1. hydroxylated (-111) surface of monoclinic HfO2 with 2.3 terminal and 2.3 bridging OH groups per nm², Al atom (in C3H7AlO; bonded to O, and to 3 O of the surface) of the adsorbed product of the step O-H* + O-AlMe(OiPr)* → (O)2Al(OiPr)* + CH4 (earlier: AlMe2(OiPr) monomer binds at O-H and loses Me as CH4), coverage = 0.76/nm2: PBEsol ΔSCF on r²SCAN+rVV10 geometries (remark: its lab check passed, but had no case like this; its calibration, in a metal, may not carry over; the product may have lower forms) binding energy E_b of the aluminum 2p3/2 level with respect to the vacuum level of the surface without adsorbates (calibrated to one measured line) 78.51 eV
2. amorphous Al2O3 with 7.2 OH per nm², surface Al atom (bonded to 4 O, and to N of the adsorbate; 1.0 Å below the adsorbate-free surface's top heavy atom) beside intact adsorbed Ta(NMe2)5, coverage 0.45 per nm²: HSE06 ΔSCF on r²SCAN+rVV10 geometries (remark: its lab check passed, but had no case like this; one small patch, and a learned potential made the glass; the surface is metastable, as it has a lower form; partly dissociated, with a bond stretched by over 18%; its calibration, in a metal, may not carry over; at best metastable, as a reacted form is lower; a bond of the surface opens) binding energy E_b of the aluminum 2p3/2 level with respect to the vacuum level of the surface without adsorbates (calibrated to one measured line) 79.36 eV
3. bare Al(111), surface Al atom (bonded to 9 Al, and to Si of the adsorbate; 0.2 Å above the adsorbate-free surface's top heavy atom) beside reacted SiHCl3 (split into Cl2HSi (on Al) and Cl (on Al)), coverage 0.91 per nm²: RPBE ΔSCF on r²SCAN+rVV10 geometries (remark: its lab check passed, but had no case like this; other products may be lower) binding energy of the Al 2p3/2 photoemission line (zero at the Fermi level, calibrated using one measured line) 72.59 eV, XPS chemical shift of Al 2p3/2 from the substrate component -0.05 eV
4. bare AlN(10-10), surface Al atom (bonded to 3 N, and to F of the adsorbate; 0.1 Å below the adsorbate-free surface's top heavy atom) beside reacted hexafluoroacetylacetone (enol) (split into C5H2F5O2 (on Al and N) and F (on Al)), coverage 1.08 per nm²: HSE06 ΔSCF on r²SCAN+rVV10 geometries (remark: its lab check passed, but had no case like this; its calibration, in a metal, may not carry over; other products may be lower) binding energy E_b of the aluminum 2p3/2 level with respect to the vacuum level of the surface without adsorbates (calibrated to one measured line) 78.34 eV
5. pristine Cu2O (111) facet, Al atom (in C4H10AlO; bonded to O and C, and to 2 O of the surface) of reacted AlMe2(OiPr) (split into C4H10AlO (on Cu and O) and CH3 (on O)), coverage = 0.81/nm2: PBEsol ΔSCF on r²SCAN+rVV10 geometries (remark: its lab check passed, but had no case like this; another termination may be more stable; the surface is metastable, as it has a lower form; includes a rearrangement of the slab; its calibration, in a metal, may not carry over; other products may be lower) binding energy E_b of the aluminum 2p3/2 level with respect to the vacuum level of the surface without adsorbates (calibrated to one measured line) 78.34 eV
6. bare Ir(111), Al atom (bonded to 3 N, and to Ir of the surface) of intact adsorbed Al(NMe2)3, coverage 0.98 per nm²: r²SCAN ΔSCF on r²SCAN+rVV10 geometries (remark: its lab check passed, but had no case like this; its calibration, in a metal, may not carry over) binding energy of the Al 2p3/2 photoemission line (zero at the Fermi level, calibrated using one measured line) 72.46 eV
7. am-Ta2O5 with a surface OH concentration of 4.7 per nm², Al atom (in CH3Al; bonded to C, and to 3 O of the surface) of the adsorbed product of the step O-H* + O-AlMe2* → (O)2AlMe* + CH4 (earlier: AlMe3 monomer binds at O-H and loses Me as CH4), coverage = 0.79/nm2: r²SCAN ΔSCF on r²SCAN+rVV10 geometries (remark: its lab check passed, but had no case like this; one small patch, and a learned potential made the glass; the surface is metastable, as it has a lower form; its calibration, in a metal, may not carry over; the product may have lower forms) binding energy E_b of the aluminum 2p3/2 level with respect to the vacuum level of the surface without adsorbates (calibrated to one measured line) 78.50 eV
8. (0001)-oriented β-Si3N4 with 6.0 F per nm² and 6.0 NH per nm², Al atom (bonded to 3 C, and to F of the surface) of intact adsorbed AlMe3, coverage = 0.67/nm2: HSE06 ΔSCF on r²SCAN+rVV10 geometries (remark: its lab check passed, but had no case like this; its calibration, in a metal, may not carry over; at best metastable, as a reacted form is lower) binding energy E_b of the aluminum 2p3/2 level with respect to the vacuum level of the surface without adsorbates (calibrated to one measured line) 77.86 eV
9. α-quartz SiO2(10-10) carrying 7.6 nm⁻² of vicinal silanols, Al atom (bonded to 3 Cl, and to O of the surface) of intact adsorbed AlCl3, coverage = 0.76/nm2: HSE06 ΔSCF on r²SCAN+rVV10 geometries (remark: its lab check passed, but had no case like this; its calibration, in a metal, may not carry over) binding energy E_b of the aluminum 2p3/2 level with respect to the vacuum level of the surface without adsorbates (calibrated to one measured line) 80.98 eV
10. clean (100) surface of germanium with p(2×2) ordering of buckled dimers, Al atom (bonded to 3 Cl, and to Ge of the surface) of intact adsorbed AlCl3, coverage = 0.78/nm2: HSE06 ΔSCF on r²SCAN+rVV10 geometries (remark: its lab check passed, but had no case like this; its calibration, in a metal, may not carry over) binding energy E_b of the aluminum 2p3/2 level with respect to the vacuum level of the surface without adsorbates (calibrated to one measured line) 79.04 eV
11. clean wurtzite ZnO(10-10), Al atom (in C2H6Al; bonded to 2 C, and to 2 O of the surface) of the adsorbed product of the step AlMe3 → AlMe2* + Me*, coverage = 0.75/nm2: r²SCAN ΔSCF on r²SCAN+rVV10 geometries (remark: its lab check passed, but had no case like this; its calibration, in a metal, may not carry over; the product may have lower forms) binding energy E_b of the aluminum 2p3/2 level with respect to the vacuum level of the surface without adsorbates (calibrated to one measured line) 78.60 eV